Computed values

| formula | symmetry | case | theory | remark | result | measured |
|---|---|---|---|---|---|---|
| Al4NiBeO8 | No. 166 | - | r2SCAN+U | - | density 4.05 g/cm³; energy above competing phases 30 meV/atom | - |
| Al4Ga2Be2O11 | No. 15 | - | r2SCAN meta-GGA | - | volume 8.6 Å³/atom | - |
| CrVO4-type ferric vanadate | - | (010)-oriented surface | r2SCAN meta-GGA | - | surface energy 0.55 J/m2 | - |
| Al4MgCaO8 | No. 11 | - | HSE06 hybrid DFT | - | volume 8.9 Å³/atom | - |
| Sc30FeGdTe16Se32 | No. 42 | - | r2SCAN+rVV10 | - | volume 26.6 Å³/atom | - |
| OsTa2B2 | No. 59 | (001)-oriented surface | RPBE | - | adsorption energy of whole N2 in RPBE -1.00 eV | - |
| Nb2Ba7O12 | No. 13 | - | r2SCAN meta-GGA | - | density 5.85 g/cm³; energy above competing phases 20 meV/atom; cohesive energy 5.93 eV/atom | - |
| V4FeMn15N20 | No. 83 | - | r2SCAN meta-GGA | - | formation energy -0.67 eV/atom | - |
| BaLi2GeTe4 | No. 121 | - | HSE06 hybrid DFT | - | calculated band gap 0.87 eV | - |
| Al2Ir2RuSi | No. 99 | (001)-oriented surface | learned potential, on a structure that it relaxed and DFT didn't | - | adsorption energy of CO by a learned potential, on a structure that it relaxed and DFT didn't -1.23 eV | - |
| Sn2KSb2 | No. 166 | - | rev-vdW-DF2 | - | formation energy -0.23 eV/atom | - |
| FeMn2H6 | No. 225 | - | r2SCAN meta-GGA | - | bulk modulus 94 GPa | - |
| Ru2Ba3O7 | No. 139 | - | r2SCAN meta-GGA | - | bulk modulus 135 GPa | - |
| PaLaO4 | No. 166 | (01-12)-oriented surface | DFT (PBEsol) | - | surface energy 0.79 J/m2 | - |
| Mn2CoGa | Imm2 | - | r2SCAN meta-GGA | - | formation energy -0.24 eV/atom | - |
| Ir3Si2 | No. 187 | - | r2SCAN meta-GGA | - | formation energy -0.18 eV/atom | - |
| IrSiTe | No. 43 | - | r2SCAN+rVV10 | - | volume 19.3 Å³/atom | - |
| MgCaBa3Si2N6 | No. 9 | - | r2SCAN meta-GGA | - | volume 16.7 Å³/atom | - |
| hexagonal manganese arsenide | - | (20-21)-oriented surface | r2SCAN meta-GGA | - | work function 4.71 eV | - |
| MgAl2SnN4 | Pc | - | r2SCAN meta-GGA | - | volume 12.0 Å³/atom | - |
| LiCrF6 | P-1 | - | r2SCAN+U+rVV10 | - | bulk modulus 17 GPa | - |
| Cs2GeSe3 | No. 12 | - | an optimally tuned hybrid (PBE-based) | - | tuned share of exact exchange at short range 37.2 %; spread of the Wannier function that it's tuned on 2.73 Å² | - |
| W8Ta | No. 139 | - | r2SCAN meta-GGA | - | density 18.91 g/cm³; energy above competing phases 0 meV/atom; cohesive energy 8.02 eV/atom; states at Fermi level 0.35 per eV per atom | - |
| CaY4Cu4Zn | P4/m | (120) surface | r2SCAN meta-GGA | - | work function 3.25 eV | - |
| Sc4Ta2C5 | P-3m1 | - | r2SCAN meta-GGA | the magnetic order is undecided | magnetic moment 0.02 μB/atom | - |
| FeMoO4 (iron(II) molybdate) | No. 13 | - | r2SCAN+U | - | volume 11.2 Å³/atom | - |
| Sr2(SO4)2·H2O | No. 144 | - | r2SCAN meta-GGA | - | formation energy -2.13 eV/atom | - |
| perovskite calcium iridate | - | - | r2SCAN meta-GGA | - | shear modulus 52 GPa; Young's modulus 139 GPa | - |
| corundum-type rhodium(III) oxide | - | - | r2SCAN+rVV10 | - | density 8.04 g/cm³; energy above competing phases 15 meV/atom; cohesive energy 4.97 eV/atom | density = 8.2 g/cm³ (hexagonal, 298 K) |
| Bi2Pd | No. 58 | - | r2SCAN meta-GGA | - | formation energy -0.20 eV/atom | - |
| Cu2Lu2O5 | No. 33 | - | r2SCAN+U+rVV10 | - | shear modulus 59 GPa; Young's modulus 156 GPa | - |
| Ge7OsSi8S32 | P-4 | - | r2SCANh | - | calculated band gap 1.50 eV | - |